DFT results

Mo at the Σ3 (111)[1-10] symmetric tilt grain boundary in fcc Cu, one solute atom per 0.66 nm²; PBEsol (remark: the same calculation in r2SCAN missed its lab check); segregation energy at the preferred site with respect to the substitutional position in bulk Cu (negative = exothermic): -0.02 eV
In at the coincidence interface of Cu(111) with Ru(0001), one solute atom per 0.72 nm², matched at 13:12 surface cells, rotated by 16.1°, Ru strained by -2.7% and -2.7%; r²SCAN (remark: not checked against measurements; an idealized interface, with no sites tried inside the Ru); segregation energy at the preferred site with respect to the substitutional position in bulk Cu (negative = exothermic): -0.28 eV
Al at the Cu(111)/TaN(0001) coincidence interface with Ta-terminated WC-type TaN, one solute atom per 0.66 nm², matched at 4:3 surface cells, rotated by 30°, TaN strained by -0.6% and -0.6%; r²SCAN (remark: not checked against measurements; an idealized interface, with no sites tried inside the TaN); segregation energy at the preferred site with respect to the substitutional position in bulk Cu (negative = exothermic): -0.18 eV
Ge at the Cu(111)/TiN(111) coincidence interface with N-terminated TiN, one solute atom per 0.66 nm², matched at 4:3 surface cells, rotated by 30°, TiN strained by -2.4% and -2.4%; RPBE (remark: not checked against measurements; an idealized interface, with no sites tried inside the TiN); segregation energy at the preferred site with respect to the substitutional position in bulk Cu (negative = exothermic): 0.05 eV